First-principles data

Ti2RhGa (Pmmm) by PET-OMat-S (machine-learned potential) → lowest zone-centre optic mode frequency (negative when imaginary) 110.5 cm^-1
Al2TaNbSe8 (C2/m, No. 12) by SevenNet-0 (machine-learned potential) → lowest zone-centre optic mode frequency (negative when imaginary) -91.31 cm^-1
Ge3SnO8 (C2/m, No. 12) by DFT-PBEsol → lowest zone-centre optic mode frequency (negative when imaginary) 134.1 cm^-1
WMoS4 (P-6m2, No. 187), at 1 GPa by DFT (LDA) → lowest zone-centre optic mode frequency (negative when imaginary) 36.46 cm^-1